Calculated properties

According to AM05, SrCaMgSe3 in C2/c (remark: doubtful: the cell and its end members may not have kept one structure) has a Ca₂MgSe₃–Sr₂MgSe₃ mixing energy (Immm endmembers as reference) of 7.498 meV per atom.